Ni4GeSi3 [Pm], +1% biaxial strain in the (001) plane by PBEsol → density of electronic states g(E) within roughly 0.2 eV on either side of the Fermi level 0.268 states/eV per atom
Co₆WNb [P6̄m2] by LDA → density of electronic states g(E) within roughly 0.2 eV on either side of the Fermi level 0.957 states/eV per atom
Pd2GeSi [P21], +0.8% biaxial strain in the (001) plane by PBEsol → density of electronic states g(E) within roughly 0.2 eV on either side of the Fermi level 0.306 states/eV per atom, strain energy Es 0.713 meV atom⁻¹, average in-plane normal stress (+ tensile, − compressive) 0.777 GPa
PbIn₂P₂ [Cmcm] by revTPSS (remark: doubtful: the k-mesh, or the interpolation on it, may be too coarse) → density of electronic states g(E) within roughly 0.2 eV on either side of the Fermi level 0.289 states/eV per atom
Lu6ZnInC2 [P4/mmm], +2.25% shear strain between [001] and [110] by PBE → density of electronic states g(E) within roughly 0.2 eV on either side of the Fermi level 0.691 states/eV per atom
Ga₂YKSb₂ [Pmm2], pressure: 4.5 GPa by LDA → density of electronic states g(E) within roughly 0.2 eV on either side of the Fermi level 0.341 states/eV per atom
Sn₂Co₃Ag₃ [R3m] by PBE (remark: doubtful) → density of electronic states g(E) within roughly 0.2 eV on either side of the Fermi level 0.714 states/eV per atom, spin polarisation in the vicinity of the Fermi level -40.44 %
CdLa₂Ge [Amm2], using the La₂CdPb cell parameters by PBE → density of electronic states g(E) within roughly 0.2 eV on either side of the Fermi level 1.321 states/eV per atom, Fermi velocity averaged over the Fermi surface 1.773 10⁵ m/s
Sn₂Ga₂Ni₃ [Cm], +2% strain along the [100] axis, no transverse cell relaxation by LDA → density of electronic states g(E) within roughly 0.2 eV on either side of the Fermi level 0.454 states/eV per atom, strain energy Es 3.279 meV atom⁻¹, uniaxial stress (tension positive) 3.554 GPa
ZrCuSi2 [P4/nmm], -1% biaxial strain in the (001) plane by LDA (VWN) → density of electronic states g(E) within roughly 0.2 eV on either side of the Fermi level 0.403 states/eV per atom
ordered Sn₀.₅Ge₀.₅ [I4̄m2] by PBEsol → density of electronic states g(E) within roughly 0.2 eV on either side of the Fermi level 0.427 states/eV per atom, Fermi velocity averaged over the Fermi surface 12.61 10⁵ m/s
Al₂Ta₅C₃ [R3̄m], pressure: 16 GPa by r2SCAN → density of electronic states g(E) within roughly 0.2 eV on either side of the Fermi level 0.142 states/eV per atom